DFT results

A surface Co atom (bonded to 9 Co, and to 2 N of the adsorbate; level with the adsorbate-free surface's top heavy atom) beside intact adsorbed N2O on pristine Co(0001) (adsorbed at an areal density of 1.19/nm²) was studied in RPBE ΔSCF on r2SCAN+rVV10 geometries (remark: at best metastable, as a reacted form is lower; about the mean of a spin-split line), where its core-level Co 2p3/2 binding-energy shift (relative to the substrate's own line) equals -0.14 eV.